Computed values

| crystal | space group | theory | unit cell dimension a [Å] | unit cell dimension b [Å] | unit-cell parameter c [Å] | calculated density [g/cm^3] | mean nearest-neighbour distance [Å] | conventional-cell β [deg] |
|---|---|---|---|---|---|---|---|---|
| Mg$_5$Ga$_2$ (pentamagnesium digallide) | C2/c | GGA-PBEsol | 9.153 | 13.57 | 5.964 | 3.077 | 2.793 | 130.5 |